Computed values

the (010) monoclinic Ca2NiSn2 surface (C2/m) (top layer Ca2NiSn2, then Ca2NiSn2) was studied in r2SCAN meta-GGA, where its γ_surf equals 1.0 J/m^2. the (111) cubic EuRh2 surface (Fd-3m) (top layer a half layer of Rh, then Eu) was studied in r2SCAN meta-GGA, where its μ_loc (topmost Rh atoms) equals 0.50 μ_B and its μ_loc (topmost Eu atoms) equals 6.83 μ_B. Within r²SCAN with HSE06 band edges, a B vacancy in rhombohedral Sr7Hf(BO3)6 (R-3) (at the allowed chemical potentials that minimize its formation energy) (remark: further charges may be stable) is found to have a formation energy with the Fermi level at midgap of 2.60 eV. A randomly mixed alloy of ZnSnSb1.5P0.5 (I-42d) was studied in r²SCAN+rVV10, where its mean nearest-neighbor Zn–Sb bond distance equals 2.63 Å, its mean nearest-neighbor Zn–P bond distance equals 2.40 Å, its mean nearest-neighbor Sn–Sb bond distance equals 2.81 Å and its mean nearest-neighbor Sn–P bond distance equals 2.58 Å. the (10-1) monoclinic CaLa5Y6 surface (C2/m) (top layer CaLa5Y6, then CaLa5Y6) was studied in r2SCAN meta-GGA, where its workfunction equals 3.3 eV. Within r²SCAN+rVV10 with HSE06 band edges, a Cd vacancy in monoclinic AgCdInS3 (Cm) (at the allowed chemical potentials that minimize its formation energy) is found to have a charge-state -2 formation energy (EF at the VB maximum) of 2.90 eV. Within r²SCAN+rVV10 with HSE06 band edges, an As self-interstitial in cubic ordered In0.875Al0.125As (F-43m) is found to have a (3+/2+) charge transition level above the VBM of 0.02 eV, a (3+/2+) charge transition level below the CBM of 0.67 eV, a (2+/1+) charge transition level above the VBM of 0.07 eV, a (2+/1+) charge transition level below the CBM of 0.62 eV, a (1+/0) charge transition level above the VBM of 0.24 eV and a (1+/0) charge transition level below the CBM of 0.46 eV. P on the Si site in high-temperature clinoenstatite (MgSiO3) was studied in DD-RSH-CAM, where its (1+/1-) charge transition level above the VBM equals 6.99 eV and its (1+/1-) charge transition level below the CBM equals 2.09 eV.